Compound, Symmetry, Case, lab value, Theory, Remark, Result
cubic ReO3, -, "Ta_Re, doped with 25% tantalum", -, rSCAN, doubtful, density of states within about 0.4 eV of the Fermi level 0.195 states/eV per atom
monoclinic Pt3SSe5, "Cm, No. 8", "As_Se (site 5 of 5), on 1 of 15 sublattice sites", -, r2SCAN+D3(BJ), -, density of states within about 0.4 eV of the Fermi level 0.170 states/eV per atom
TiNbSi4, P21/m, -, -, DFT (r2SCAN), -, density of states within about 0.4 eV of the Fermi level 0.372 states/eV per atom
hexagonal Ti3Co3SiGe2, "P-6, No. 174", -, -, DFT-PBE, -, density of states within about 0.4 eV of the Fermi level 0.776 states/eV per atom; spin polarisation near the Fermi level 2.75 %; largest spin moment on one atom 0.171 μB; energy of mixing from TiCoGe and TiCoSi in the P-62m structure 2.881 meV/atom
orthorhombic VWN2, "Pmm2, No. 25", "Sn_W, doped with 25% tin", -, DFT-PBEsol, "doubtful: the average over energy may be far from the value at the Fermi level itself, and can even change the other way", density of states within about 0.4 eV of the Fermi level 0.401 states/eV per atom
orthorhombic WHfO4, "Pmmm, No. 47", -, -, DFT-PBEsol, -, density of states within about 0.4 eV of the Fermi level 0.479 states/eV per atom
hexagonal MoVS2Se2, "P-6m2, No. 187", "Va_V^{×}, supercell of 24 atoms", -, DFT (r2SCAN), -, density of states within about 0.4 eV of the Fermi level 0.422 states/eV per atom; net spin moment of the cell 0.024 μB; largest spin moment on one atom 0.007 μB
HfPdAl, F-43m, "Ag substituting for Pd, 25% Ag", -, DFT-PBE, doubtful, density of states within about 0.4 eV of the Fermi level 0.941 states/eV per atom
orthorhombic W2MoGe2Si4, "Imm2, No. 44", -, -, r2SCAN+SOC, -, density of states within about 0.4 eV of the Fermi level 0.131 states/eV per atom
hexagonal TaMo3S6Te2, "P-6m2, No. 187", "V_S^{×} (site 2 of 3), supercell of 36 atoms", -, DFT (LDA), -, density of states within about 0.4 eV of the Fermi level 0.193 states/eV per atom
trigonal WMo3N4, "P-3m1, No. 164", "V_W^{×}, supercell of 32 atoms", -, DFT-PBE, "doubtful: the average over energy may be far from the value at the Fermi level itself, and can even change the other way", density of states within about 0.4 eV of the Fermi level 0.399 states/eV per atom
cubic YCu2Er, "Fm-3m, No. 225", "Zn_Cu, on 1 of 16 sublattice sites", -, DFT (r2SCAN), doubtful, density of states within about 0.4 eV of the Fermi level 0.923 states/eV per atom; net spin moment of the cell 22.52 μB
zinc-blende SnGe, -, "Sn_i^{×}, supercell of 32 atoms", -, DFT (r2SCAN), -, density of states within about 0.4 eV of the Fermi level 0.231 states/eV per atom
orthorhombic TiPtCuAl3, "Amm2, No. 38", "Zn_Cu, doped with 25% zinc", -, rev-vdW-DF2, -, density of states within about 0.4 eV of the Fermi level 0.474 states/eV per atom
trigonal Ga2NP, "P3m1, No. 156", -, -, DFT-PBE, -, density of states within about 0.4 eV of the Fermi level 0.073 states/eV per atom
tetragonal Hf2Ti3N5, "I4/mmm, No. 139", "V_N^{×} (next to 5 Hf and 1 Ti), supercell of 50 atoms", -, DFT (r2SCAN), -, density of states within about 0.4 eV of the Fermi level 0.392 states/eV per atom
orthorhombic TaNb2Ge6, "C222, No. 21", -, -, DFT-PBEsol, -, density of states within about 0.4 eV of the Fermi level 0.347 states/eV per atom; energy of mixing from TaGe2 and NbGe2 in the P3212 structure -1.203 meV/atom
SnGe7C4, Cm, -, -, DFT-PBEsol, -, density of states within about 0.4 eV of the Fermi level 0.145 states/eV per atom
orthorhombic TaVNbWO8, "Imm2, No. 44", -, -, DFT-PBEsol, -, density of states within about 0.4 eV of the Fermi level 0.359 states/eV per atom
rhombohedral Fe2O3, "R-3c, No. 167", -, "Fe2O3 (α, corundum, R-3c): ordered moment 5 μB (for Fe)", DFT-PBEsol, -, density of states within about 0.4 eV of the Fermi level 0.718 states/eV per atom; spin polarisation near the Fermi level -80.99 %; largest spin moment on one atom 0.925 μB
monoclinic Ag10Cu2Sn3Sb, "Pm, No. 6", "V_Ag^{×} (site 7 of 10), supercell of 32 atoms", -, DFT-PBEsol, -, density of states within about 0.4 eV of the Fermi level 0.287 states/eV per atom
dhcp Al, P63/mmc, under +2% of biaxial strain in the (0001) plane, -, DFT-PBE, -, density of states within about 0.4 eV of the Fermi level 0.406 states/eV per atom
monoclinic PtPdSi2, "P2_1/m, No. 11", -, -, DFT-PBE, -, density of states within about 0.4 eV of the Fermi level 0.272 states/eV per atom
hexagonal MnSb, "P6_3/mmc, No. 194", -, "ordered moment 3.3 μB (powder, for Mn, 293 K, form factor extrapolated to H = 0, neutron diffraction)", DFT (r2SCAN), -, density of states within about 0.4 eV of the Fermi level 0.405 states/eV per atom; spin polarisation near the Fermi level 9.57 %; largest spin moment on one atom 3.907 μB